DFT results

crystal, symmetry, method, remark, result
Li2InGaTe4 (lithium indium gallium telluride), I-4, HSE06, -, calculated band gap 2.22 eV
Al1 As1 N1 V1, P3m1, PW91, -, density of states within about 0.2 eV of the Fermi level 0.553 states/eV per atom; mean Fermi velocity 3.007 10⁵ m/s; spin polarisation near the Fermi level 46.52 %; largest spin moment on one atom 1.817 μB
ordered InP0.5As0.5, R-3m, GFN1-xTB (tight binding), -, elastic constant C44 95.92 GPa; Poisson's ratio (Hill average) 0.316; longitudinal speed of sound in a polycrystal 4.591 km/s; transverse speed of sound in a polycrystal 2.381 km/s; elastic Debye temperature 294.3 K
ordered Sr0.75Ca0.25O, Pm-3m, PBE, doubtful: it includes the strain energy of another functional's geometry, energy of mixing from SrO and CaO in the Fm-3m structure 33.48 meV/atom